First-principles data

compound  space group  case  functional  remark  adsorption energy of H by RPBE [eV]
Cu3Ga4Se8  C2  (100) surface  RPBE  relaxed again to a volume 10% larger than its try's  -0.23